Calculated properties

Cs2AgLuF6 (space group Fm-3m) was studied in r2SCAN, where its 4f-projected electron count per Lu site in the occupied bands equals 14, its barycentre of the filled part of the Lu 4f band referenced to the valence band edge Ev equals -1.93 eV, its 2p-projected electron count per F site in the occupied bands equals 5.7 and its barycentre of the filled part of the F 2p band referenced to the valence band edge Ev equals -3.56 eV. La3Mn2C6 (space group #176) was studied in r2SCAN, where its ⟨q_Bader⟩(La) equals 1.65 e, its ⟨q_Bader⟩(Mn) equals 0.70 e and its ⟨q_Bader⟩(C) equals -1.06 e.